formula, space group, case, theory, remark, result
amorphous oxide with a metal composition of In:Ga:Zn = 2:1:1, -, "O atom (neighbours Ga at 1.94 Å (which has 5 O), Zn at 2.04 Å (4 O), Zn at 2.13 Å (4 O), In at 2.16 Å (4 O); 2.65 Å from the defect) at an O vacancy (charge 0; the missing O was bonded to 3 In and 1 Zn; nearest metals In at 1.8 Å, In at 2.0 Å, Zn at 2.1 Å, In at 2.6 Å and Ga at 3.3 Å), 1 eV broadening, energy scale calibrated to ZnO's measured peak", r²SCAN with half a core hole, such values missed their lab check; a learned potential made the glass, "O K-edge XANES onset energy at σ = 0.25 Mb 531.24 eV; E_centroid (O K-edge XAS, 528–548 eV) 538.75 eV; energy of the 1st of 4 peaks in the oxygen K-edge X-ray absorption spectrum 534.6 eV; O K-edge absorption peak energy (2nd of 4 peaks) 537.1 eV; energy of the 3rd of 4 absorption maxima at the oxygen K edge 541.5 eV; position of the 4th of 4 absorption peaks at the O K edge 544.7 eV"
"a single Ir adatom on Si(111), with one F on each top Si atom", -, -, transition-state theory on PBEsol with r²SCAN+rVV10's prefactor, "the same calculation in r2SCAN+rVV10 missed its lab check on barriers; it lies within the top layers, so is no ordinary adatom; the saddle lies beneath the surface; an idealized termination", adatom hop rate per path along the easy diffusion direction at 25 °C 6.8e+06 s⁻¹; adatom hop rate per path along the easy diffusion direction at 100 °C 8.9e+07 s⁻¹; adatom hop rate per path along the easy diffusion direction at 250 °C 1.7e+09 s⁻¹; adatom hop rate per path along the easy diffusion direction at 400 °C 8.4e+09 s⁻¹
AlN(10-10) (clean surface), -, "etch step SF4(g) → 2 F (each on 1 Al) + SF2 (on 1 N), with the surface's Al-N formed, and Al-N parted (SF4 breaking its S-F bond), 0.93 nm² cell", r²SCAN+rVV10, crowded by its periodic images, zero-point energy correction to the reaction energy relative to the separated reactants 0.01 eV
reaction IrF* → Ir* + F* on Si-terminated IrSi(011) (axes b < a < c) precovered with 5.1 F per nm², -, 1.57 nm² cell, RPBE//rev-vdW-DF2, "the surface itself rearranges; the layer rearranges into a higher form than its reference, and a lower one may exist; an adsorbed state may be short-lived", "Ea of the reverse step, with the products adsorbed apart as the reference 0.37 eV"
"beryllium and zirconium co-doped GaN, hexagonal BN-like polymorph with planarity enforced, 8.33% and 8.33% of cation sites respectively", -, "stress-free, one quasi-random Ga40Be4Zr4N48 cell", HSE06 on r²SCAN+rVV10 geometries, this method missed its lab check, calculated electronic band gap (counting any defect levels) 2.7 eV
Al, "Fm-3m, no. 225", "Cu-Ti complex formed by replacing two Al atoms with one Cu and one Ti, 108-site supercell", PBEsol on rescaled r²SCAN geometries, the same calculation in r2SCAN missed its lab check on indium's pairs in Cu and Ag; may not be converged with the k-mesh, Eb of the most stable configuration found (Eb > 0 for attraction) 0.034 eV
the reaction Ru(acac)3(g) + Al(CH3)3(g) → RuAl(s) + Hacac(g) + 2 CH3CCC(CH3)O(g) + 3/2 HCHO(g) + 3/2 CH4(g) + 1/2 H2O(g), -, "Hacac: acetylacetone (enol), acac: acetylacetonate", r²SCAN+rVV10//rev-vdW-DF2, "this method missed its lab check, putting depositions too far uphill", "reaction energy from total electronic energies 4.05 eV; reaction free energy ΔG(T = 200 °C, pi = 1 bar for each gas) 0.23 eV; reaction free energy ΔG(T = 300 °C, pi = 1 bar for each gas) -0.50 eV; reaction free energy ΔG(T = 400 °C, pi = 1 bar for each gas) -1.22 eV"
added fluorine atom in amorphous Ti35Si22N43, -, "mean over cells, no tunneling", PBEsol + harmonic transition-state theory on rescaled r²SCAN geometries and vibrations, "not checked against measurements; the glass itself settled at a site, which makes this unsure; a site's energy may be too low, if the glass itself settled; a most stable site has a host atom moved to another place, and a lower one may have been missed; for H in metallic glasses such barriers are mostly above the measured ones; a learned potential made the glass; may be off by several orders of magnitude", log₁₀ D (D in m²/s) at 25 °C -49.0; log₁₀ D (D in m²/s) at 100 °C -40.5
Te interstitial impurity inside a free-standing trigonal-prismatic (2H) MoTe2 monolayer, -, -, r²SCAN+rVV10 with spin–orbit coupling, the same atoms are lower as another defect; such values missed their lab check, (+1/0) charge transition level above the VBM 0.19 eV
fluorine-terminated bixbyite-type In2O3(111) with a F surface density of 3.4 nm⁻², -, "reaction In* + 3 F* + 2 CH3OH(g) → In vacancy + InF(OCH3)2(g) + 2 HF(g) at a top In atom (originally bonded to 3 O and 3 F), 1.78 nm² cell", HSE06-D3(BJ)//r²SCAN+rVV10, r2SCAN+rVV10 missed its lab check on which materials etch, net reaction energy per atom removed 6.76 eV
O at an interstitial site near the interface between (1-100)-oriented 4H-SiC and its SiO2 overlayer, -, "1.8 Å into the 4H-SiC from interface 2, bonded to 1 C + 1 Si at charge +2, bonded to 3 Si at charge -2", TASK, one site in one model; includes a wider rearrangement of the stack; the defect moves or rebonds away from this site; the same calculation in HSE06 missed its lab check, effective correlation energy U_eff at charge state +1 -0.17 eV; effective correlation energy U_eff at charge state 0 5.56 eV; effective correlation energy U_eff at charge state -1 -2.73 eV
elementary step cyclo[CH2CH2CHCHCH]* → c-C5H6* + H* on the aluminum-terminated NiAl(100) surface, -, -, optB88-vdW//rev-vdW-DF2, "the same calculation in rev-vdW-DF2 missed its lab check; the barrier may be too low, as DFT didn't follow the whole path", activation energy from the adsorbed reactant 0.84 eV